Simulation summary

At the HISS level, a •N≡Ga2Al dangling bond with an added F, near the interface of Si3N4 on polar-face Al0.25Ga0.75N (depth 1.1 Å in the Al0.25Ga0.75N, N-polar (000-1) face against Si3N4, interface 2) (remark: one site in one model; the site was built around H, so may be tight; a lower structure may be missing; the passivant doesn't stay bonded at the defect; the defect moves or rebonds away from this site; not checked against measurements) shows a dissociation energy for release of a free F atom, defect charge q = -1 in both initial and final states of 2.30 eV, an E_b vs. free F atom (E_F = E_v + E_g/2 in Al0.25Ga0.75N, > 0 if bound) of 2.30 eV and a binding energy relative to an isolated F atom with the Fermi level at the conduction band minimum of Al0.25Ga0.75N (positive = bound) of 4.45 eV. According to HISS, a near-interface C dangling bond (three C–Si back bonds) in model 3 of polar-face 4H-SiC/SiO2 after F addition (distance from interface 2 0.9 Å, within 4H-SiC, (000-1) C-face in contact with SiO2) (remark: one site in one model; the site was built around H, so may be tight; a lower structure may be missing; not checked against measurements) has a dissociation energy for release of a free F atom, defect charge q = 0 in both initial and final states of 3.55 eV, an E_bind relative to an isolated F atom (Fermi energy at the 4H-SiC VBM, positive for exothermic binding) of 3.55 eV, a F binding energy relative to the gas-phase atom (positive when bound, E_F midway between the VBM and CBM of 4H-SiC) of 3.55 eV and an E_b vs. free F atom (E_F = E_c of 4H-SiC, > 0 if bound) of 2.10 eV.